* SrMgYTaO6 (F-43m): HSE06 cell volume per atom 12.2 A^3/atom